Simulation summary

* rupture of the Hf–O linkage of Hf(OSiH$_3$)$_2$(OH)–OSiH$_3$ (a molecular model of hafnium silicate) on reaction with HF in water, 3 additional explicit waters, etchant concentration 1 mol/L, via initial coordination of the entering group to the metal: PBE0-D3(BJ)/SMD//B3LYP-D4 (remark: this method missed its lab check; includes the metal's uptake of water; the metal may hold too few waters; forms with a further bridge, which can be much lower, were left out) ΔG$_{PC}$ relative to isolated reactants (T = 25 °C) -53.9 kJ/mol
* AlNi in #221, Ir diffusion by exchange with a vacancy, begun from Ir on an Al site and an Al vacancy, lowest pair configuration with Ir relocated to an Ni site: RPBE on r2SCAN geometries (remark: not checked against measurements; a lower, disordered structure isn't counted; an upper bound; activation energies built on it missed their lab check) barrier to long-range 3D migration 1.99 eV, E$_{saddle}$,max (solute hops) − E$_{min}$ (solute–vacancy pair) 1.10 eV
* amorphous multicomponent oxide with In, Ga and Zn cations in a mole ratio of 2:3:1, O atom (bonded to 1 In and 2 Ga at 1.86 to 2.08 Å), quenched, defect-free, sample ID 6: HSE06 on r2SCAN geometries (remark: such values missed their lab check; a learned potential made the glass) ¹⁷O C_Q 5.62 MHz
* F_O in a-Ga$_2$O$_3$, at the oxygen site whose three bonds to gallium measured 1.83, 1.91 and 1.92 Å before defect formation: HSE06 (relaxed in HSE06) (remark: a learned potential made the glass; not checked against measurements; one site in one model) Fermi level, counted upwards from the conduction band minimum, at which the ion takes two electrons and parts into a neutral O vacancy and a distant ion (charge +1) -0.29 eV